DFT results

With r²SCAN+U+rVV10, we obtain for monoclinic FeMnBr4 (C2/m) an electron effective mass m_e* along the b direction of 0.81 m_e and a m_e* along a of 7.7 m_e.

Calculations on orthorhombic AlK2RbP2 (Ibam) with r²SCAN+rVV10 yield a m_e* along a of 0.22 m_e, an electron effective mass m_e* along the b direction of 0.30 m_e and an electron m* (∥ c) of 0.31 m_e.

With r²SCAN+U, we obtain for monoclinic MoTl2Cl2F4 (C2/m) an electron effective mass m_e* along the b direction of 7.0 m_e.

With r²SCAN+U, we obtain for triclinic TiCrO3 (P1) a m_e* at 10° from [1−11] of 2.4 m_e, a m_e* at 11° from [1−1−1] of 5.1 m_e and a m_e* at 12° from [11−1] of 18 m_e.